One Ar atom in amorphous TiSi2O6 (at one cell's bottleneck, in a ring of 3 Ti, 4 Si and 7 O atoms, centred 2.19 Å from the nearest atom of the undisturbed glass, closest contact Ar to O 2.59 Å) was studied in PBE0-D3(BJ) on r²SCAN+rVV10 geometries (remark: not checked against measurements; a learned potential made the glass), where its barrier to permeation (highest point of the easiest path through the glass, relative to the free gas) equals 1.52 eV.

Al on Ge's site next to Al on Ge's site in diamond-cubic Ge (Fd-3m) (net spin 1 μB at charge -1 and 0 μB at charge -2) was studied in HSE06 + one-dimensional multiphonon theory (remark: the pair isn't bound at some charges; from an extrapolated curve; such values missed their lab check badly, and real capture can be far faster), where its direct multiphonon capture cross-section at 300 K (hole capture at charge -2) equals 4.2e-14 cm², its direct multiphonon capture cross-section at 150 K (hole capture at charge -2) equals 1.9e-14 cm², its direct multiphonon capture cross-section at 450 K (hole capture at charge -2) equals 6.2e-14 cm², its direct multiphonon capture coefficient at 300 K (hole capture at charge -2) equals 7.9e-07 cm³/s and its activation energy of the capture cross-section near 300 K (hole capture at charge -2) equals 0.03 eV.

Within LAK on r²SCAN geometries, an O atom (bonded to 4 In; 3.12 Å from the defect) at interstitial H (charge -1; as a hydroxyl; nearest metals Zn at 2.4 Å, In at 2.5 Å, Zn at 2.7 Å, In at 2.8 Å and In at 3.0 Å) in amorphous multicomponent oxide with In, Ga and Zn cations in a mole ratio of 4:1:1 (remark: such values missed their lab check; a learned potential made the glass; it may ionize in a larger cell; metals trap two of the electrons, and in HSE06 such forms are almost never as stable as charge +1; the sign means little, as η is near 1) is found to have a quadrupole coupling C_Q of ¹⁷O of 1.78 MHz.

Within r²SCAN+rVV10 on rescaled r²SCAN geometries, the V_Al–He complex in nickel monoaluminide (Pm-3m, no. 221) (He (neighbours: 7 Al, 7 Ni), one Ni shifted to an Al site, energy incl. vacancy formation, He referenced to gaseous He, removed Al to the pure element) (remark: not checked against measurements) is found to have a solution energy (without zero-point energy) of 4.28 eV and a solution energy (with zero-point energy from r2SCAN) of 4.37 eV.

Within DFT (r2SCAN), Co substituting for Al in ordered Ga0.875Al0.125As (F-43m, no. 216) (ordered phase of the alloy) is found to have a Bader charge of the Co atom (defect charge 0) of 0.49 e and a Bader charge of the Co atom (defect charge -1) of 0.53 e.

One impact of a neutral 25 eV Ar atom on β-Si3N4(0001) with 6.0 NH2 and 6.0 NH per nm², after adding 5.3 HCl per nm² (incident along the normal, aimed at a point 0.1 Å from the highest Si atom, on a line that passes 1.22 Å from H 4.1 Å above the top and 0.33 Å from H 3.1 Å above the top, slab at 0 K, depths below the host's highest atom, negative above it) was studied in r²SCAN molecular dynamics (remark: the total energy wasn't well conserved; one trajectory, not a mean), where its kinetic energy of the projectile (at 35.6 fs) equals 8.89 eV, its kinetic energy of the projectile (at 45.7 fs) equals 6.47 eV, its kinetic energy of the projectile (at 82.1 fs) equals 4.28 eV, its kinetic energy of the projectile (at 158.3 fs) equals 1.84 eV, its kinetic energy of the projectile (at 228.5 fs) equals 3.43 eV and its kinetic energy of the projectile (at 271.9 fs) equals 3.75 eV.

Within ωB97M-V//ωB97X-D3(BJ), the complex formed between WF6 and Si(NH2)(OSiH3)3 in the gas phase before they react to yield W(NH2)F5 and SiF(OSiH3)3 (singlet; second reactant: a molecular model of an amino group on oxide; surface modeled: silicon oxynitride) (remark: not checked against measurements) is found to have an enthalpy at 298 K relative to the separated reactants of -36.3 kJ/mol.

Within HSE06 ΔSCF on r²SCAN+rVV10 geometries, a surface Hf atom (bonded to 6 O, and to F of the adsorbate; 1.3 Å below the adsorbate-free surface's top heavy atom; one of 2 alike) beside intact adsorbed BF3 on bare monoclinic-phase HfO2 (-111) substrate (θ = 0.76 nm⁻²) (remark: its lab check passed, but had no case like this; its calibration, in a metal, may not carry over; less sure for a transition metal in a compound) is found to have a core-level Hf 4f7/2 binding energy (from the vacuum level of the adsorbate-free surface, calibrated to one measured line) of 21.81 eV.

The complex formed by Li substituting for Ga and As substituting for N in gallium(III) nitride (charge +1, spin 1/2, about C1 symmetry, nucleus: Ga with 3 N at 1.91 to 1.94 Å and 1 As at 2.46 Å, 2.46 Å from the atom with the most spin) was studied in hybrid DFT (HSE06) (remark: a lower, rearranged state exists; the isotropic part lacks core polarization), where its isotropic ⁶⁹Ga hyperfine coupling a equals 38.7 MHz and its axial ⁶⁹Ga hyperfine coupling b (A∥ = a + 2b) equals 17.4 MHz.

Within HISS, an O vacancy with 2 N in place of 2 O beside it near the interface of orthorhombic HfO2(100) on amorphous SiO2 (0.3 Å deep in the o-phase HfO2, relative to interface 1) (remark: one site in one model; a metastable level in HSE06; includes a wider rearrangement of the stack; the same calculation in HSE06 missed its lab check) is found to have a transition level above valence band of orthorhombic HfO2 (+3/+2) of 2.46 eV.

fluorine-doped anatase TiO2 (I41/amd), 1.56% O-site substitution, 9.1×10²⁰ cm⁻³ (regularly spaced neutral dopants, constrained to the pristine r2SCAN cell, no SO coupling) was studied in LAK on r²SCAN geometries (remark: the same calculation in HSE06 missed its lab check), where its calculated change in the band gap (undoped host with as many electrons in jellium) equals 0.041 eV, its optical effective mass (undoped host with as many electrons in jellium) equals 0.906 m_e and its unscreened plasma energy (undoped host with as many electrons in jellium) equals 1.18 eV.

Within RPBE, Cl substituting for Si at the coincidence interface of B20 CoSi(001) with TiN(001) (1 solute per 0.77 nm², 4:9 surface unit cell match, twist angle 0°, TiN strain -2.4% and -2.4%) (remark: the same calculation in r2SCAN missed its lab check; an idealized interface, with no sites tried inside the TiN; the interface was relaxed in a higher electronic state; the host has moments that may be an artifact) is found to have a Rice-Wang change in the work of separation per solute atom (negative if embrittling) (solute on the CoSi fracture surface) of -1.85 eV.